## half-Heusler NaCdAs (110) surface, 13.8 Å thick film
r2SCAN results
surface energy γ: 0.41 J/m²

## Mg4ScRh5 (P4/mmm), (110) surface, 8.8 Å film
rMS-RPBEl results
remark: doubtful: it includes the strain energy of another functional's geometry
surface energy γ: 1.65 J/m²

## NaIrS2 (10-10) surface (P-3m1), 12.6 Å thick film
HSEsol results
remark: doubtful: it includes the strain energy of another functional's geometry
surface energy γ: 1.03 J/m²

## Ca2Ag (100) surface (I4/mmm), 5.5 Å thick film
HSE06 results
remark: doubtful: it includes the strain energy of another functional's geometry
surface energy γ: 0.67 J/m²

## Co2Ni7 (P-31m), (11-20) surface, 4.2 Å film
LDA results
remark: doubtful: it includes the strain energy of another functional's geometry
surface energy γ: 3.24 J/m²

## tantalum diboride (100) surface (I41/amd), 6.4 Å thick film
PBEsol results
surface energy γ: 2.83 J/m²

## HfTi2Si2 (101) surface (P4/mbm), 6.0 Å thick film
PET-OMat-S (machine-learned potential) results
surface energy γ: 2.24 J/m²

## PdGeBi (C2/m), (001) surface, 15.0 Å film
HSE06 results
remark: doubtful: it includes the strain energy of another functional's geometry
surface energy γ: 0.60 J/m²

## Fe2Al (101) surface (I4/mmm), 13.6 Å thick film
HSE06 results
remark: doubtful: it includes the strain energy of another functional's geometry
surface energy γ: 1.91 J/m²

## Tl2ZnSnSe4 (100) surface (I-42m), 12.0 Å thick film
PET-OMat-S (machine-learned potential) results
surface energy γ: 0.11 J/m²

## Y3PdCu2 (101) surface (P4/mmm), 9.8 Å thick film
WC results
remark: doubtful: it includes the strain energy of another functional's geometry
surface energy γ: 1.43 J/m²

## ZrTaN3 (100) surface (Pnma), 11.4 Å thick film
HSE06 results
surface energy γ: 1.15 J/m²